ZnO (F-43m), As substituting for O, 1 in 16 by hybrid DFT (HSE06) → calculated energy separation between the highest filled and lowest empty states 0.000 eV, net μ_spin per cell 1 Bohr magnetons, highest spin magnetic moment among all atomic sites 0.297 Bohr magnetons
(11-20)-oriented FeCo7 surface (P-6m2), slab thickness = 4.9 Å by HISS (remark: doubtful: it includes the strain energy of another functional's geometry) → surface energy 1.21 J m⁻²
LaPdGaN (P4/nmm), neutral vacant La site (VLa), relative to the pure elements, supercell of 32 atoms by hybrid DFT (HSE06) (remark: doubtful: it includes the strain energy of another functional's geometry) → formation energy 4.27 eV
C15 NbCr2 (Fd-3m), Pb substituting for Cr, 1 in 16 by DFT (PBEsol) → substitution energy E_sub 1.85 eV
Sn4TeS7 (P3m1), 2D sheet, 2L by r2SCAN+D3(BJ) (remark: doubtful) → CBM depth below vacuum 5.68 eV
Hf5Ru4Co (P4/mmm) by DFT (PBEsol) (remark: without LO-TO splitting) → top zone-centre optical mode 216 cm^-1
Mg5In2Ga (I4/mmm), (100) surface, 11.1 Å film by DFT (PBEsol) → work function 3.85 eV
HfZrTi6Ge4 (Amm2) by DFT (PBEsol) (remark: doubtful: it relaxed to a cell whose proportions differ from the given one's by over 8%) → compression modulus 136 GPa